Simulation summary

Al₂O₃/GaN(0001) interface with a nearby oxygen vacancy, Ga-face (0001) GaN against a-Al₂O₃, interface 1, 1.1 Å into the amorphous side, local environment 2 Al + 1 Ga by hybrid DFT (HSE06) (remark: one site in one model; includes a wider rearrangement of the stack; a lower structure may be missing; this method missed its lab check; includes rebonding) → offset ΔQ of the potential energy minima in the configuration coordinate diagram, +2/0 15.0 amu^½ Å
ferroelectric orthorhombic HfO₂, Vac_Hf defect, spin-polarized, total moment 0 μB at charge state -2 and 1 μB at charge state -3, not the lowest-energy structure but a metastable one at charge state -3 by DFT (r2SCAN) (remark: one charge is never the lowest (negative U)) → generalized coordinate change ΔQ, charge states -2/-3 5.75 amu^½ Å, max. atomic displacement, -2/-3 1.02 angstrom
InGaZnO4 [P2/m], vacancy of Ga next to a vacancy of O, with its cations ordered, on the O site with 2 Ga + 2 Zn neighbours at a mean 1.99 Å, net spin 1 μB at charge 0 and 0 μB at charge -1 by DD-r²SCAN → generalized coordinate change ΔQ, charge states 0/-1 3.53 amu^½ Å, max. atomic displacement, 0/-1 0.25 angstrom
interstitial H near the interface of HfO2/SiO2 on Si(001), 0.7 Å into the Si from interface 1, the upper (001) face of Si against SiO2, bonded to 2 Si at charge +1, bonded to 1 Si at charge -1 by hybrid DFT (HSE06) (remark: one site in one model; a metastable level; this method missed its lab check; includes rebonding) → offset ΔQ of the potential energy minima in the configuration coordinate diagram, 0/-1 5.7 amu^½ Å